First-principles data

Calculations on the (010) surface of Ca3Al2Ge4 (C2/m, #12) (slab thickness = 6.1 Å) with HSE06 yield a calculated bandgap of 0.00 eV.
With LDA, we obtain for the (001) surface of BaSiTe3 (P-1) (7.9 Å film) a calculated bandgap of 1.22 eV.
With HSE06, we obtain for the (11-20) surface of Hf4ZnInC2 (P-6m2) (6.5 Å film) a calculated bandgap of 0.00 eV.
Calculations on CsNaPtAs2 (Cmcm, #63) with HISS yield a calculated bandgap of 1.79 eV.